With DFT-PBEsol, we obtain for Mn substituting for Mo in C15 ZrMo2 (Fd-3m) (1 in 16) a density of states within about 0.4 eV of the Fermi level of 0.669 states/eV per atom. Calculations on the point defect N$_\text{C}$ in trigonal Ga$_{2}$CO (P3m1) (1 in 9) with DFT-PBEsol yield a density of states within about 0.4 eV of the Fermi level of 0.073 states/eV per atom.